Calculated properties

Within PW6B95-D3(BJ)//ωB97X-D3(BJ), the vapor-phase ligand metathesis of Rh(CH2CHCH2)3 with TiCl4 giving Rh(CH2CHCH2)2Cl and Ti(CH2CHCH2)Cl3 (remark: not checked against measurements; part of the path wasn't followed, so the barrier may be higher; a lower saddle may exist) is found to have an enthalpy of the singlet transition state for step 2 of 2 relative to the separated reactants at 298 K of 50.6 kJ/mol.
Within r²SCAN-D4//ωB97X-D3(BJ), the gas-phase oxidative addition RhCl(CO) + SiHCl3 → RhH(SiCl3)Cl(CO) (remark: the same calculation in ωB97M-V missed its lab check on activation energies) is found to have an enthalpy of the activated complex at 298 K relative to the separated-reactant asymptote (triplet route, elementary step 2 of 2) of 0.0 kJ/mol.
the vapor-phase ligand metathesis of ZrCl4 with BBr3 giving ZrBrCl3 and BBr2Cl was studied in CCSD(T)//ωB97X-D3(BJ) (remark: not checked against measurements; its basis overbinds saddles with such heavy atoms, so the barrier is probably too low), where its enthalpy of the singlet transition state for step 2 of 2 relative to the separated reactants at 298 K equals -6.4 kJ/mol.